First-principles data

- BaB4O7 [P21212], ion: Li, by: interstitial: the learned potential PET-MAD (on structures that it relaxed and DFT didn't) MLIP-predicted Em(Li_i) 0.63 eV, energy barrier for interstitial lithium migration in three dimensions from a machine-learned interatomic potential 1.08 eV
- TaReO6 [#4], ion: Li, by: interstitial: the learned potential PET-MAD (on structures that it relaxed and DFT didn't) MLIP-predicted Em(Li_i) 0.46 eV